Calculated properties

compound	symmetry	functional	result
Sr5V3O12Br	P63/m	r²SCAN	highest lattice vibrational frequency 911 1/cm; mean vibrational frequency 332 1/cm; Debye temp. (from avg. phonon frequency) 637 K; largest frequency gap in the phonon band structure 350 1/cm; zero-point vibrational energy (ZPVE) 61.8 meV atom⁻¹; specific heat at constant volume at 298 K 0.476 J/(g K)
Sr5P8	C2/m	r2SCAN+rVV10	highest lattice vibrational frequency 474 1/cm; highest Γ-point LO phonon wavenumber 474 1/cm; mean vibrational frequency 207 1/cm; Debye temp. (from avg. phonon frequency) 397 K; largest frequency gap in the phonon band structure 40 1/cm; zero-point vibrational energy (ZPVE) 38.5 meV atom⁻¹